## the reaction CH3CH2CH2CH2* → CH3CH2CHCH2* + H* on Rh(111)
harmonic transition-state theory on RPBE//rev-vdW-DF2 results
log10 of the forward rate constant in s⁻¹ (200 °C): 9.0
log10 of the forward rate constant in s⁻¹ (300 °C): 9.7
log10 of the forward rate constant in s⁻¹ (400 °C): 10.2
log10 of the backward rate constant in s⁻¹ (300 °C, per site at unit coverages): 7.6

## gas-phase reaction Mo(OiPr)5 → MoH(OiPr)4 + Me2CO
ωB97M(2)//PBE0-D3(BJ) results
remark: not checked against measurements; the saddle lies below the separated products
activation enthalpy at 298 K (one step): 154.5 kJ/mol

## hydrogen interstitial defect in a-In-Ga-O, In/Ga = 1/1, simulation cell of 180 atoms, sample ID 1
HSE06 (relaxed in HSE06) + transition-state theory with r2SCAN prefactors results
remark: a learned potential made the glass; the activation energy is too high, to judge by measurements; the highest saddle's energy is only estimated
activation energy of the defect's diffusivity (charge +1, 100 to 400 °C): 1.43 eV
log10 of the diffusivity's Arrhenius prefactor in cm²/s (charge +1, 100 to 400 °C): -1.3

## O-site N in amorphous In-Zn mixed oxide ([In]:[Zn] = 1:3), O site, d(O–Zn) = 1.99, 2.02 Å and d(O–In) = 2.13, 2.30 Å in the defect-free cell, EF = E_CBM, chemical potentials from ½N₂ and ½O₂
r²SCAN results
remark: a learned potential made the glass; not checked against measurements, and a related check on crystals missed; one site in one model
formation energy (charge -1): 3.94 eV

## InAl7N8 in Cm, Pb on In's site, an ordered alloy
HSE06 results
remark: a charge may not be stable; this method missed its lab check on levels
emission width at 300 K (hole capture at charge 0): 0.63 eV

## a-Si₃N₄ surface at coverages of 4.3 nm⁻² for NH₂ and 4.3 nm⁻² for NH, Si atom (bonded to 2 H and I, and to N of the surface) of intact adsorbed SiH2I2, adsorbed at an areal density of 0.86/nm²
r2SCAN ΔSCF on r2SCAN+rVV10 geometries results
remark: not checked against measurements; one small patch, and a learned potential made the glass; the surface is metastable, as it has a lower form; partly dissociated, with a bond stretched by over 18%
core-level Si 2p3/2 binding-energy shift (relative to Si bonded to 2 H and 2 I in gaseous SiH2I2): -2.85 eV
initial-state part of the Si 2p3/2 shift (relative to Si bonded to 2 H and 2 I in gaseous SiH2I2): -1.68 eV
final-state (screening) part of the Si 2p3/2 shift (relative to Si bonded to 2 H and 2 I in gaseous SiH2I2): -1.17 eV

## thermal ALD cycle RuOF₄ / purge / H₂O / purge for Ru on Ru(0001), doses: 10 Pa for 2 s then 100 Pa for 10 s, with 5 s purges
a mean-field microkinetic model on rev-vdW-DF2 (worse than guessing on published processes) results
remark: this model missed its lab check; no growth of Ru, with solid RuO2 favoured; that may be false, as this functional puts deposition too far uphill; not yet steady; the outcome rests on a by-product's vapour pressure, which is very unsure
net Ru growth per cycle (100 °C): 0.00 atoms/nm²

## amorphous InGaZnO₄, O atom (bonded to 1 In, 1 Ga and 1 Zn; to 1 In, 2 Ga and 1 Zn without the defect; 2.74 Å from the defect) at an O vacancy (charge +2; the missing O was bonded to 2 Ga and 1 Zn; nearest metals Zn at 1.9 Å, Ga at 2.1 Å, Ga at 2.7 Å, In at 3.6 Å and Ga at 3.8 Å)
r²SCAN results
remark: such values missed their lab check; a learned potential made the glass; includes a lasting rearrangement of the glass
quadrupole coupling C_Q of ¹⁷O: -3.32 MHz
field-gradient asymmetry η: 0.50

## monoclinic HfO₂, Cd_Hf defect, total spin moment of 0 μB in the 0 charge state and 1 μB in the -1 charge state
DD-r2SCAN results
remark: a lower electronic state was found; one charge is never the lowest (negative U); one vibration describes it poorly; from an extrapolated curve; such values missed their lab check
Huang Rhys factor (charge -1, from the geometry of charge 0): 150

## SiH3Cl adsorbed on Co/Si-terminated CoSi(100)
RPBE//rev-vdW-DF2 results
remark: the same calculation in rev-vdW-DF2 missed its lab check on binding energies
harmonic free energy of adsorption at 10 Pa (200 °C): 0.50 eV
harmonic free energy of adsorption at 10 Pa (300 °C): 0.75 eV
harmonic free energy of adsorption at 10 Pa (400 °C): 1.00 eV

## h-BN in P63/mmc, vacancy of N next to interstitial H, at the measured lattice, charge -1, C1 but nearly Cs symmetry, local vibrational mode: the only one, mainly a stretch of B-H
HSE06 results
harmonic wavenumber: 2777 cm-1

## Si-H bond breaking by aqueous HF₂⁻ etchant on silicon (Si(SiH₃)₂(OH)-H cluster model), microsolvated by 3 extra waters, 1 mol/L etchant, associative route
PBE0-D3(BJ)/SMD//B3LYP-D4 results
remark: this method missed its lab check
Gibbs energy barrier at 25 °C (largest rise from the reactants or any minimum reached first): 57.9 kJ/mol
log10 of the Eyring rate per bond in s⁻¹ (25 °C, 1 mol/L of etchant): 2.6

## polar orthorhombic (Pca21) ZrO2 with Sc on 12.5% of the cation sites and F on 6.25% of the anion sites, stress-free, one quasi-random Zr28Sc4O60F4 cell, single domain, axis 1 the long one and 3 along the polarization as counted from fluorite
r²SCAN results
remark: not checked against measurements
elastic constant C44: 81 GPa
elastic constant C55: 80 GPa
elastic constant C66: 112 GPa

## amorphous GaZnO_x (Ga/Zn = 1/1), O atom (bonded to 2 Ga and 1 Zn; 3.12 Å from the defect) at an O vacancy holding one H (charge -1; as H on metal; the missing O was bonded to 1 Ga and 3 Zn; nearest metals Ga at 1.5 Å, Zn at 1.7 Å, Zn at 1.8 Å, Zn at 2.0 Å and Ga at 3.3 Å)
r²SCAN results
remark: not checked against measurements; a learned potential made the glass; metals trap two of the electrons, and in HSE06 such forms are almost never as stable as charge +1; without the cell's charged background, about 0.2 eV higher per unit of positive charge; with the core hole its sign may differ
initial-state O 1s binding-energy shift (relative to its element's mean in the defect-free film): -0.04 eV
initial-state O 1s binding-energy shift (relative to the same atom without the defect): -0.06 eV

## α-Ta, (001) surface orientation, [100] transport direction, no grain boundaries, purely diffuse surface scattering
r2SCAN + a Boltzmann size-effect model results
remark: not checked against measurements
square-wire resistivity at 295 K (5 nm wide): 23.1 μΩ cm
square-wire resistivity at 295 K (10 nm wide): 18.3 μΩ cm
square-wire resistivity at 295 K (20 nm wide): 16.0 μΩ cm

## CuAl in C2/m, off-center Cl on Al's site, the 4i Al site whose nearest neighbor is Cu at 2.43 Å, cell with β = 125°
r²SCAN results
relaxation volume (240-site supercell): 10.7 Å³
distance from the defect atom to the nearest Cu atom: 2.28 Å
displacement of the Cl defect atom from the center of its site: 0.82 Å
Bader charge of the Cl defect atom: -0.88 e

## GaAs:C (F-43m, N_C = 8.1×10²⁰ cm⁻³, 3.7% of As sites), periodically repeated neutral dopants, lattice constants fixed at the undoped r2SCAN values, no SOC
TASK on r2SCAN geometries results
remark: not checked against measurements
Fermi level below the valence band edge (undoped host with as many holes in jellium): 0.263 eV

## AlMe2Cl adsorbed on bare Ge(100), with buckled dimers (p(2×2)), not dissociated, surface concentration 0.78E14 cm-2
RPA+rSE@PBEsol//r2SCAN+rVV10 results
remark: not checked against measurements; counts from the monomer, though the vapour can be largely dimers; at best metastable, as a reacted form is lower in r2SCAN+rVV10
adsorption energy (negative if bound): -1.47 eV

## Ta₃N₅ in Cmcm, Cl_N defect, Wyckoff position 8f, coordinated by 3 Ta at 2.01 Å on average
r²SCAN results
Bader charge of the Cl atom (defect charge +2): -0.67 e

## wurtzite InN in P63mc, As on In's site, charge +2, no free-carrier scattering, 1e20 defects/cm³
HSE06 (partly with r2SCAN force constants) + T-matrix and Boltzmann transport results
remark: the same calculation in r2SCAN missed its lab check on dopants that give free carriers; the defect's scattering is probably a little low
lattice thermal conductivity at 300 K (perpendicular to c): 68.5 W/(m K)
lattice thermal conductivity at 300 K (along c): 70.8 W/(m K)

## gas-phase dissociative ionization e⁻ + AlCl2(SMe) → AlCl2⁺ + SMe + 2 e⁻
r2SCAN-D4//ωB97X-D3(BJ) results
remark: not checked against measurements
thermochemical threshold energy at 0 K: 11.57 eV

## pristine Cu(111), HfCl4 adsorbed on a full inhibitor layer of 1,2,4-triazole (bound by triazole → C2H2N3* + ½ H2; 5.4 per nm²), less one molecule per cell,, simulation cell cross-section 1.48 nm²
r2SCAN+rVV10 results
remark: not checked against measurements; the inhibitors move aside, over an unknown barrier
molecular adsorption energy (negative if bound): -1.92 eV

## MoSi₂ in I4/mmm, mode I cleavage on (111), C11b structure, cleaved between layers 0.37 Å apart, both surfaces Si-terminated
r2SCAN+rVV10 on r2SCAN geometries results
remark: not checked against measurements
relaxed work of separation (both faces together, in the 1×1 cell): 5.54 J/m²
rigid work of separation (both faces together, unrelaxed): 5.90 J/m²
peak traction (in rigid separation, estimated at r2SCAN's peak opening): 39.5 GPa

## monoclinic ZrO₂, space group P21/c, with Ti substituted on 6.25% of the cation sublattice, on a (111) polar-phase template at +1% epitaxial strain, in its own energetically favored orientation, one Zr₃₀Ti₂O₆₄ quasirandom configuration
r2SCAN+rVV10 results
mean Bader charge of Ti: 2.35 e
mean Bader charge of Zr: 2.68 e
mean Bader charge of O: -1.33 e

## α-cristobalite SiO₂(101) terminated by 4.9 non-geminal single silanol groups per nm², reaction O-HfBr3* + NH3 → O-HfBr2(NH2)* + HBr (co-reactant's ligand exchange; following O-H* + HfBr4 → O-HfBr3* + HBr; the grafted Hf is bonded to one O and one OH of the surface), periodic surface cell, 1.63 nm²
r2SCAN+rVV10 results
remark: this method missed its lab check on barriers
activation barrier (from the adsorbed state): 1.88 eV
transition-state energy (relative to the separated reactants): 0.64 eV
reverse barrier (from the adsorbed products): 0.26 eV
overall barrier (largest rise from any state to a later one, desorption included): 2.17 eV

## isolated MgO(110) slab of 10 cation planes built from the B1 (Fm-3m) phase, 2×2 cell, with 1 × (3 O replaced by 2 N) on each face per 50 Å² cell
r2SCAN+rVV10 results
remark: not checked against measurements
mean bond length of N bound to 6 cations (inside the film): 2.11 Å
mean Bader charge of N bound to 6 cations (inside the film): -2.33 e

## diamond cubic Si in Fd3̄m, W_Si defect, charge state 0, 2 unpaired spins, defect concentration 1e20 cm⁻³
HSE06 (partly with r2SCAN force constants) + T-matrix and Boltzmann transport results
remark: the same calculation in r2SCAN missed its lab check; leaves out scattering by the defect's spin or reorientation; from a small supercell, whose images affect the defect strongly
lattice thermal conductivity at 200 K: 74.6 W/(m K)
lattice thermal conductivity at 400 K: 47.4 W/(m K)
lattice thermal conductivity at 600 K: 35.6 W/(m K)

## complexation reaction [Si(OH)₄] + C₄H₆O₅ ⇌ [Si(C₄H₄O₅)(OH)₂(H₂O)] + H₂O in aqueous medium, ligand, in any protonation state: L-malate
ωB97M-V/C-PCM//B3LYP-D4 with no outer waters results
remark: not checked against measurements, and ωB97M-V/SMD's mean absolute error on binding constants is 8.1 log units
log10 of the equilibrium constant at 25 °C: -5.2

## amorphous In-Ga-Zn oxide (In:Ga:Zn = 1:1:4), In atom (with a share of the trapped electrons; neighbours O at 2.07, 2.09 and 2.27 Å; nearest metal Zn at 2.45 Å; 4.27 Å from the defect) at interstitial H (charge -1; as a hydroxyl; nearest metals Ga at 2.5 Å, Zn at 2.6 Å, Zn at 2.6 Å, In at 2.6 Å and Zn at 2.7 Å)
LAK on r2SCAN geometries results
remark: such values missed their lab check, which had only other elements; a learned potential made the glass; it may ionize in a larger cell; metals trap two of the electrons, and in HSE06 such forms are almost never as stable as charge +1
quadrupole coupling C_Q of ¹¹⁵In: -485 MHz
field-gradient asymmetry η: 0.64

## wurtzite GaN, stress-free
r2SCAN+rVV10 results
remark: not checked against measurements
longitudinal sound speed along c at open circuit: 8.17 km/s

## W segregated at the Σ5 (210)[001] symmetric tilt grain boundary in fcc Ir, site of lowest segregation energy, one solute atom per 0.83 nm²
r²SCAN results
shortest W-Ir distance from the solute: 2.59 Å
Bader charge of the W solute: 1.37 e
Voronoi volume of the W solute: 14.2 Å³

## Si substituting for Co at the coincidence interface of B20 CoSi(001) with Ru(0001), 0.96 nm² per antisite atom, 5:15 coincidence of surface unit cells, 11.6° in-plane rotation, strain in Ru of 2.5% and -1.4%
RPBE results
remark: the same calculation in r2SCAN missed its lab check; an idealized interface, with no sites tried inside the Ru; the interface was relaxed in a higher electronic state; the host has moments that may be an artifact; the conductor would break within itself first
Rice-Wang change in the work of separation per antisite atom (negative if embrittling) (antisite atom on the CoSi fracture surface): 0.14 eV